DFT results

We ran MN15-L on NbIrTiAl [F4̄3m] (remark: not the ground state) and found that its density of electronic states g(E) within roughly 0.2 eV on either side of the Fermi level is 0.197 states/eV per atom, its average v_F is 3.004 10⁵ m/s, its spin polarization near the Fermi level is 89.57 % and its largest local magnetic moment (spin contribution) is 1.547 μ_B. When AuAlSe₂ [P4₂/m] is calculated with DFT (LDA), the compression modulus is 21 GPa. When YScInN3 [P3m1] (-2% biaxial strain in the (0001) plane) is calculated with PET-OMAD-S (machine-learned potential), the energy relative to the unstrained structure is 12.77 meV per atom and the half-trace of the in-plane stress tensor (compression negative) is -8.333 GPa. We ran PET-OMAD-S (machine-learned potential) on MgLa₃O [Pm3̄m] and found that its average volume per atom is 26.4 Å³ per atom. We ran DFT-r2SCAN on ordered AlAs₀.₅Sb₀.₅ [Pmn2₁] and found that its density ρ is 4.003 g/cm³, its mean distance to the closest neighbouring atom is 2.510 Å, its a-axis lattice constant is 4.192 Å, its b is 8.403 Å, its cell parameter along the c axis is 5.904 Å and its average nearest-neighbor distance at the 4-coordinate Al site is 2.569 Å. We ran DFT-r2SCAN on YLuO₃ [Pnma] (+3% biaxial strain in the (001) plane) (remark: without LO-TO splitting) and found that its highest-frequency Γ mode without LO–TO splitting is 633 cm^-1. We ran HSE12s on LaYLuAlO₆ [R3] and found that its calculated band-gap energy is 6.38 eV. When AlAsSiSe [P3m1] is calculated with optB88-vdW, the lowest optical-branch frequency at the BZ center (negative for an imaginary mode) is 67.59 cm^-1. When ZrZnCoAl [F4̄3m] is calculated with DFT-HSE06, the CBM effective mass is 1.17 m_0. We ran DFT (LDA) on BiSbAs₂ [R3m] (-1% uniaxial strain along [1-100]) (remark: without LO-TO splitting) and found that its highest-frequency Γ mode without LO–TO splitting is 213 cm^-1. We ran PET-OMAD-S (machine-learned potential) on ZnIn [P6₃/mmc] and found that its average volume per atom is 20.8 Å³ per atom. We ran DFT-HSE06 on Nb₂TiSiC₄ [P3m1] (+3% shear strain between [1-100] and [0001]) and found that its energy relative to the unstrained structure is 2.285 meV per atom and its stress in shear is 2.134 GPa. We ran DFT-r2SCAN on CaAg₂InS₄ [I4̄2m] and found that its enthalpy of formation is -0.88 eV per atom. When FeAl2Si [P63/mmc] is calculated with DFT-HSE06, the average volume per atom is 12.9 Å³ per atom. When Rb2TaSBr5 [I4mm] is calculated with rev-vdW-DF2 (remark: doubtful), the directionally averaged hole effective mass (harmonic mean) is 1.183 m_0. When K2MgGeTe4 [I-42m] is calculated with DFT-PBEsol, the average volume per atom is 31.9 Å³ per atom. When CuFeSe₂ (copper iron selenide) [P4̄m2] (on the lattice of MnFeSe2) is calculated with rVV10, the density of electronic states g(E) within roughly 0.2 eV on either side of the Fermi level is 0.774 states/eV per atom, the average v_F is 2.372 10⁵ m/s, the spin polarization near the Fermi level is -6.07 % and the largest local magnetic moment (spin contribution) is 2.389 μ_B. We ran LAK on Pt₂Ge [P6̄2m] (on the lattice of Ni2Ge) and found that its density of electronic states g(E) within roughly 0.2 eV on either side of the Fermi level is 0.159 states/eV per atom. When In₂AlP₂As [I4̄m2] (at 2 GPa) is calculated with PET-OMAD-S (machine-learned potential), the mean phonon thermal conductivity κ_ph at a temperature of 300 K is 16.14 W/(m K), the lattice thermal conductivity perpendicular to the c axis at room temperature is 18.62 W/(m K) and the direction-averaged lattice contribution to the thermal conductivity at room temperature with every element isotopically pure is 16.17 W/(m K). We ran HSEsol on Au2SbAsS4 [P1] (-2% biaxial strain in the (010) plane) and found that its calculated band-gap energy is 1.63 eV. We ran r2SCAN+D3(BJ) on KYS₂ [P3̄m1] and found that its one-third of the trace of the high-frequency dielectric tensor is 4.359, its directionally averaged long-wavelength refractive index is 2.088 and its birefringence (n_e − n_o) is -0.230. When Si3Ge7 [R3m] (-2% biaxial strain in the (0001) plane) is calculated with PET-OMat-S (machine-learned potential), the energy relative to the unstrained structure is 9.622 meV per atom and the half-trace of the in-plane stress tensor (compression negative) is -3.492 GPa. When LaYAuZn [P4mm] is calculated with DFT-HSE06, the Θ_D (elastic) is 212.9 K. We ran DFT (LDA) on AlB₂ (aluminum diboride) [P6/mmm] and found that its enthalpy of formation is -0.07 eV per atom. When it is measured, the formation enthalpy is -16 kcal/mol, or -0.231 eV/atom (298 K). We ran DFT-HSE06 on ordered Mg₀.₅Cd₀.₅Se [P4̄m2] (remark: doubtful: it includes the strain energy of another functional's geometry) and found that its ΔH_mix relative to MgSe (F4̄3m) and CdSe (F4̄3m) is 1.256 meV per atom. When Al2PSb [Cm] is calculated with HISS, the calculated band-gap energy is 1.65 eV. We ran DFT-PBEsol on HfTaNi₄Si₄ [Cmmm] (at 15 GPa) and found that its density of electronic states g(E) within roughly 0.2 eV on either side of the Fermi level is 0.534 states/eV per atom. We ran DFT-r2SCAN on MnCoPtNi [P1̄] and found that its average volume per atom is 12.9 Å³ per atom. We ran r2SCAN+rVV10 on MgScIrNi [F4̄3m] and found that its calculated band-gap energy is 0.00 eV. When Pd₃Pt₅In₄ [P1̄] is calculated with r2SCAN+SOC, the density of electronic states g(E) within roughly 0.4 eV on either side of the Fermi level is 0.334 states/eV per atom. When HRhO₂ [Pmn2₁] is calculated with HSE06+D3(BJ), the calculated band-gap energy is 2.62 eV. When BaAuBSe₃ [C2/m] (at 6 GPa) is calculated with DFT-HSE06, the average volume per atom is 22.7 Å³ per atom.